Simulation summary

Within GGA-PBEsol, Gd substituting for Y in BaYF5 [P4/mmm] (1 in 4) is found to have a lattice parameter a of 3.846 angstrom, a lattice constant c of 6.574 angstrom, an average nearest-neighbor distance at the 8-coordinate dopant site of 2.312 angstrom and a change in cell volume per atom of 0.689 %.
Within vdW-DF-cx, ZrTiSi [P4/nmm] is found to have an electronic density of states near the Fermi level (within about 0.4 eV) of 0.839 states/eV per atom.
A neutral Ti-on-Al antisite (Ti_Al) (site 1 of 3) in Ti-Ta-Al compound Ti4TaAl5 [P2/m] (30-atom supercell) was studied in HSE, where its electronic density of states near the Fermi level (within about 0.4 eV) equals 0.582 states/eV per atom.
Within r²SCAN, Ge substituting for Al (Ge_Al) in Hf-Pt-Al compound Hf6PtAl2 [P-62m] (1 of 6 replaced) is found to have a substitution energy E_sub of -0.72 eV.
Within r2SCAN+D3(BJ), zirconium titanium nitride (ZrTi3N) [Pm-3m] is found to have an electronic density of states near the Fermi level (within about 0.4 eV) of 0.923 states/eV per atom.
the Mg-Pd-Al compound MgPd5Al4 [P4/mmm] was studied in GGA-PBEsol, where its wavenumber of the lowest-lying optical phonon at the Brillouin zone centre (negative if imaginary) equals 61.31 1/cm.
Within HSE, Hg2Mg3STe2Se2 [Pm] is found to have a computed energy band gap of 0.65 eV.
The (11-20) surface plane of magnesium platinum silicide (Mg4PtSi2) [R-3m] (d_slab = 8.8 Å) was studied in HISS, where its vacuum work function equals 3.99 eV.